3R-TaS2 in R3m by optB88-vdW => density of states at the Fermi level 0.800 states/eV per atom, mean Fermi velocity ⟨v_F⟩ 2.687 10⁵ m/s
gold (Au) in #139 by revPBE (remark: doubtful: it relaxed to a cell whose proportions differ from the given one's by over 8%) => mean density of states in a window of roughly ±0.2 eV centred on E_F 0.287 states/eV per atom, mean Fermi velocity ⟨v_F⟩ 13.92 10⁵ m/s, C11 121.4 GPa, C12 127.5 GPa, C13 124.7 GPa, C33 134.0 GPa
intermetallic InAl2 in #139 by PBEsol => mean atomic volume 19 Å³/atom
intermetallic NbCo2 in #181, at p = 4.5 GPa by optB88-vdW => mean density of states in a window of roughly ±0.2 eV centred on E_F 1.236 states/eV per atom, near-E_F spin polarization -28.20 %, maximum site-projected spin moment 0.189 μ_B
zinc-blende aluminum monophosphide by RPBE => mean atomic volume 21 Å³/atom
InCuGa2O4 (indium copper gallium oxide) in #187, +1.6% biaxial strain parallel to (10-10), zero out-of-plane strain by MACE-MPA-0+D3(BJ) (machine-learned potential) => strain energy 6.487 meV atom⁻¹, direction-averaged in-plane stress σ_ip (positive for tension) 5.050 GPa
KCu4S3 (potassium copper sulfide) in #123 by PBEsol => mean atomic volume 17 Å³/atom
ZrNbC2 in P4/mmm by PBE => mean density of states in a window of roughly ±0.2 eV centred on E_F 0.318 states/eV per atom, mean Fermi velocity ⟨v_F⟩ 6.662 10⁵ m/s
Pt5Pd2NiSi8 (platinum palladium nickel silicide) in #6, uniaxially strained by -1.2% along [010] by PBE => maximum distance from Pt to its first-shell neighbors 2.946 Å, ⟨ε_⊥⟩ 0.429 %
GaInPSb in #156, under biaxial strain of +2.4% in the (0001) plane by MACE-MPA-0+D3(BJ) (machine-learned potential) => mean atomic volume 28 Å³/atom
Ga2In3P4As in #160, uniaxially strained by +1.5% along [0001] by PBE (remark: doubtful: the gap is so narrow that the bands may be inverted) => average electron effective mass 0.03 m_0
NaMgSb in P4/nmm, -2.4% biaxial strain in the (001) plane by SevenNet-l3i5 (machine-learned potential) (remark: without LO-TO splitting) => highest Γ-point phonon frequency 228 cm⁻¹